Simulation summary

Compound  System  Functional  Remark  ⁷¹Ga C_Q [MHz]
a-InGaZnO₄ at a low density of 4.75 g/cm³  Ga atom (bonded to 3 O; to 4 O without the defect; 1.74 Å from the defect) at an O vacancy (charge 0; the missing O was bonded to 2 In and 1 Ga; nearest metals In at 1.7 Å, Ga at 1.7 Å, In at 1.8 Å, Zn at 3.4 Å and In at 3.8 Å)  HSE06 on r2SCAN geometries  such values missed their lab check; a learned potential made the glass  22.3